B3LYP-D4/C-PCM with 12 explicit outer waters run on [Sn(HO2)3(OH)3]²⁻ anion in water, octahedral, singlet, ligand bound by 3 O, protonated at O ×3; ligand, in any protonation state: peroxide finished: mean bond length from Sn to the ligand's O = 2.151 Å, mean bond length from Sn to hydroxide = 2.053 Å, number of hydrogen bonds donated to the outer waters = 3, number of hydrogen bonds accepted from the outer waters = 10